compound & space group & method & result \\
\hline
Bi6 S1 Te2 & P$\bar{3}$m1 & r2SCAN+D4 & ρ 8.44 g cm⁻³; energy relative to the most stable decomposition products 7 meV per atom; Fermi-level density of states 0.04 per eV per atom \\
Ga2 Ge1 Pd5 & Pbam & r²SCAN & shear modulus 36 GPa; Young's modulus of elasticity 100 GPa \\
Cu1 O5 Se1 Th2 Y1 & P4/nmm & r²SCAN & ρ 8.37 g cm⁻³; energy relative to the most stable decomposition products 14 meV per atom; atomization energy per atom 7.03 eV atom⁻¹ \\
Ag1 Ca1 F1 S1 & Pcca & r2SCAN+rVV10 & mean atomic volume 17.0 Å3/atom \\
ordered Sc$_{0.75}$In$_{0.25}$N & Pm$\bar{3}$m & HSE06 & computed bandgap 1.43 eV \\
N1 Sc1 Ti1 & P$\bar{3}$m1 & r²SCAN & net magnetization 0.00 μB/atom \\
Ba4 Eu4 O15 Pt1 Zn3 & P6$_3$mc & r²SCAN & computed bandgap 0.12 eV \\
Cu1 Ga1 Te4 Zn2 & I$\bar{4}$2m & r2SCAN+rVV10 & heat of formation -0.42 eV atom⁻¹ \\